Calculated properties

[SevenNet-l3i5 (machine-learned potential)] SnGeSi4 in P-3m1: lowest optical-branch frequency at the BZ center (negative for an imaginary mode) = 37.22 cm-1
[SevenNet-l3i5 (machine-learned potential)] MnNi3Se2S2 in Cmm2: lowest optical-branch frequency at the BZ center (negative for an imaginary mode) = 57.83 cm-1